Calculated properties

Task: estimate the HISS result for S1 Se2 Sn4 Te1 (R3m).
Answer: calculated direct gap E_g,dir 0.379 eV

Task: estimate the DFT-PBEsol result for Ac1 O6 Sc1 Se1 (P312) (keeping the AcScTeO6 lattice).
Answer: calculated direct gap E_g,dir 1.947 eV

Task: estimate the SevenNet-0 (machine-learned potential) result for Ge4 O1 S7 (P1).
Answer: polycrystalline shear modulus in the Voigt-Reuss-Hill approximation 12.12 GPa, Young's modulus E in the Hill approximation 28.63 GPa, Γ-point frequency of the computational cell's topmost phonon branch 703.2 cm^-1, enthalpy of mixing ΔH_mix from the P41212 end members GeO2 and GeS2 23.31 meV atom⁻¹, Poisson's ratio ν_H in the Hill approximation 0.181 and polycrystalline longitudinal sound velocity 3.187 km/s

Q: What does DFT (r2SCAN) give for O8 Sc4 Sn1 (C2/m)?
A: The static k value is 12.1.

Q: What does LC-ωPBE+SOC give for Mg4 Rb1 Sb3 (P4/mmm) (at 4 gigapascals)?
A: The lowest zone-center optical phonon frequency (negative if imaginary) is 67.26 cm^-1.

Task: estimate the SevenNet-l3i5 (machine-learned potential) result for Ag2 Ge1 (P-1).
Answer: average volume per atom 18.4 Å3/atom

Q: What does DFT (LDA) give for SrAg2Sn2 (I4/mmm)?
A: The density of states within about 0.2 eV of the Fermi energy is 0.345 states/eV per atom.

Q: What does r2SCAN+SOC give for Al3 Ga2 Sc1 (P-4m2)?
A: The calculated band-gap energy is 0.00 eV.

Task: estimate the PET-OMat-S (machine-learned potential) result for Mn2 O6 Sn1 Zn1 (R3).
Answer: average volume per atom 11.3 Å3/atom

Task: estimate the MS2 result for At2 Cl2 Cs2 Pb1 (I4/mmm).
Answer: calculated direct gap E_g,dir 2.438 eV

Q: What does DFT (r2SCAN) give for As2 Ba2 Mn1 O2 Zn2 (I4/mmm) ((001) in-plane biaxial strain of -1%) (remark: without LO-TO splitting)?
A: The highest phonon wavenumber at q = 0 (without LO–TO splitting) is 417 cm^-1.

Task: estimate the PBEsol+DMFT result for Ru2 Y1 Zn3 (Cmmm).
Answer: calculated band-gap energy 0.00 eV

Task: estimate the DFT (r2SCAN) result for fluorite-type SrCl2 (+2.4% (111) biaxial strain, out-of-plane dimension fixed).
Answer: E(ε) − E(0) 6.741 meV atom⁻¹ and mean in-plane normal stress in the tension-positive convention 1.748 GPa

Q: What does hybrid DFT (HSE06) give for CrB-type YGe (Cmcm) (-2.4% uniaxial strain along [100])?
A: The average volume per atom is 22.4 Å3/atom.

Q: What does MACE-MPA-0 (machine-learned potential) give for Be1 Cs2 O2 (I4/mmm)?
A: The average volume per atom is 25.8 Å3/atom.

Q: What does hybrid DFT (HSE06) give for YSc2AlN4 (Pm)?
A: The calculated direct gap E_g,dir is 3.272 eV.